crystal, space group, system, functional, calculated Eg [eV], measured
Ta6InSn, Pm-3, -, HSE, 0.00, -
Y6ScInN8, P2/m, +1.6% uniaxial strain along [100], HSE, 1.47, -
In3AlP3As, "Amm2, no. 38", -, GW (G₀W₀@HSE06), 1.69, -
MgZrTe2, "P63/mmc, no. 194", at p = 1 GPa, r2SCANh, 0.68, -
Ruddlesden-Popper Ba4Zr3S10, "I4/mmm, no. 139", uniaxially strained by +1.5% along [110], PBE0, 1.86, -
Y6LuGaO, "F-43m, no. 216", -, HSE, 0.00, -
C4H6N2S2Ge, Pmmn, -, LDA, 3.37, -
La4Ru4AlGa, "C2, no. 5", "(100) biaxial strain, ε = -2.4%", TASK, 0.00, -
Ta2Se3, "P21/m, no. 11", "(001) biaxial strain, ε = -3%", HISS, 0.00, -
SrCu3Si4O12, Im-3, -, HSE, 4.12, -
RuNiPtAl, "F-43m, no. 216", -, LDA, 0.00, -
C12H10Cl2HgN2O4, "P-1, no. 2", -, r2SCAN+D3(BJ), 2.47, -
CaTl2Se2O8, "R-3m, no. 166", -, GGA-PBEsol, 3.44, -
Ga6AlPSb6, Imm2, -, HISS, 1.26, -
Ni5PbGe, "P4/mmm, no. 123", using the Pt5PbGe cell parameters, HSE, 0.00, -
Mg4STe3, P3m1, -, CAM-B3LYP, 5.36, -
K2ZrTiO6, "Cm, no. 8", uniaxially strained by -0.8% along [100], HSE, 3.87, -
In2TeSe, Fmmm, "-2.25% biaxial strain in the (010) plane, other dimensions held", vdW-DF-cx, 0.00, -
C2HCl5, "P21/c, no. 14", -, HSE06+D3, 6.51, -
Au3VTe4, P-42m, -, HSEsol, 0.00, -
Ca2HfTiO6, "I4/m, no. 87", at p = 6 GPa, PBE0, 5.42, -
NbIr2Co, "Cmcm, no. 63", -, HSEsol, 0.00, -
Ti4Co3IrAs4, "P-43m, no. 215", -, RS-DDH, 1.18, -
cubic perovskite SrNbO3, -, -, PBEsol+DMFT, 0.00, -
CaV3O8, "P21/m, no. 11", -, PBEsol+DMFT, 0.73, -
WCo2, Fd-3m, spins ferromagnetic, GGA-PBEsol, 0.00, -
SrRhPdO6, "P312, no. 149", -, N12, 0.00, -
LaZnSi2, P21/m, -, HSE, 0.00, -
β′-molybdenum trioxide, -, -, GGA-PBEsol, 1.29, "MoO3 (α): band gap = 3.0 eV (approximate, reported values vary from 2.7 to 3.2 eV)"
CdHg3Te4, "Pmn21, no. 31", "(001)-plane biaxial strain: -2.25%, cell clamped out of plane", M06-SX, 0.56, -
G-phase MnAl12, -, +1.5% axial strain along [111] at fixed cross-section, MS-PBEl, 0.00, -
Ti4Mo3, Cm, +2% biaxial strain in the (010) plane, r²SCAN, 0.00, -